TaW6 (space group I4/mmm), +1.5% biaxial strain in the (001) plane, other dimensions held; DFT-PBE; mean NN distance: 2.785 Å; d_min(W–first shell): 2.776 Å; distance from tungsten to the furthest atom in its first coordination sphere: 2.832 Å
YTe3 (space group Cmcm), +1.5% shear strain between [010] and [001]; PBE+D3(BJ); mean NN distance: 3.090 Å; d_min(Te–first shell): 3.023 Å; distance from tellurium to the furthest atom in its first coordination sphere: 3.281 Å
Ta3AlC2 MAX phase, +2% uniaxial strain along [0001], other dimensions held; DFT-r2SCAN; mean NN distance: 2.320 Å; d_min(Al–first shell): 2.899 Å; distance from aluminum to the furthest atom in its first coordination sphere: 3.091 Å
AgP2BiSe6, sheet, -1.5% biaxial strain in its plane; DFT-PBE; mean NN distance: 2.340 Å; out-of-plane distance between the outermost atoms: 3.622 Å; d_min(Se–first shell): 2.203 Å; distance from selenium to the furthest atom in its first coordination sphere: 2.217 Å
ZrPCl (space group P3m1), +2.4% biaxial strain in the (0001) plane, other dimensions held; PBE+D3(BJ); mean NN distance: 2.591 Å; d_min(Cl–first shell): 2.737 Å; distance from chlorine to the furthest atom in its first coordination sphere: 2.737 Å
CeSi (space group Pnma), -3% uniaxial strain along [010], other dimensions held; DFT-PBE; mean NN distance: 2.717 Å; d_min(Ce–first shell): 2.999 Å; distance from cerium to the furthest atom in its first coordination sphere: 3.214 Å
HfNb3N4 (space group Pmm2), +1.5% biaxial strain in the (010) plane, other dimensions held; DFT-PBEsol; mean NN distance: 2.214 Å; d_min(N–first shell): 2.199 Å; distance from nitrogen to the furthest atom in its first coordination sphere: 2.247 Å
BaAlGeH (space group P3m1), -2.25% uniaxial strain along [0001], other dimensions held; DFT-PBEsol; mean NN distance: 2.143 Å; d_min(Al–first shell): 1.739 Å; distance from aluminum to the furthest atom in its first coordination sphere: 1.739 Å
SrCaZr2O6 (space group P4/mmm), on the lattice of SrCaTi2O6; DFT-PBEsol; mean NN distance: 2.091 Å; ⟨dNN⟩ (Zr site, 6-fold coordination): 1.937 Å
Bi2Te (space group P4/nmm), on the lattice of Sb2Te; PBE+D3(BJ); mean NN distance: 3.198 Å; ⟨dNN⟩ (Bi site, 4-fold coordination): 3.218 Å
Zr5Sn3O (space group P63/mcm), +6.75% shear strain between [0001] and [1-100]; DFT-r2SCAN; mean NN distance: 2.641 Å; d_min(Sn–first shell): 2.884 Å; distance from tin to the furthest atom in its first coordination sphere: 3.794 Å
Mn3SnN (space group Pm-3m), on the lattice of Mn3GaN; DFT-PBEsol; mean NN distance: 2.016 Å; ⟨dNN⟩ (Sn site, 12-fold coordination): 2.633 Å
ordered In0.25Ga0.25Al0.5As0.25P0.5Sb0.25 (space group Pm), +2.25% shear strain between [001] and [010]; DFT-PBEsol; mean NN distance: 2.441 Å; d_min(Ga–first shell): 2.374 Å; distance from gallium to the furthest atom in its first coordination sphere: 2.582 Å
titanium dioxide, free-standing 2D crystal; DFT-PBEsol; mean NN distance: 1.962 Å; out-of-plane distance between the outermost atoms: 1.924 Å; lattice parameter along the a axis: 2.961 Å; ⟨dNN⟩ (O site, 3-fold coordination): 1.962 Å
WSeTe, free-standing 2D crystal; DFT-r2SCAN; mean NN distance: 2.607 Å; out-of-plane distance between the outermost atoms: 3.461 Å; lattice parameter along the a axis: 3.436 Å; ⟨dNN⟩ (W site, 6-fold coordination): 2.634 Å
LiAlTi2O6 (space group Pmm2); DFT-PBE (remark: doubtful: the cells may differ in a second way, such as a distortion that only some of them made, so their differences needn't come from the stated change); mean NN distance: 1.797 Å; ⟨dNN⟩ (Ti site, 5-fold coordination): 2.120 Å